With DFT (PBEsol), we obtain for the band of the scissor of SiH2 bonded to Ge and Si (one mode per cell) at the reacting site after the step Si2H6(g) → Si2H5* + H* (at the two atoms of one dimer (bare Si and bare Ge)) on Si(001)-2×1 with adsorbed H on all spectator sites (in-plane cell area of 2.4 nm²) (remark: the product may have lower forms) a ν̃_harm of 868 1/cm.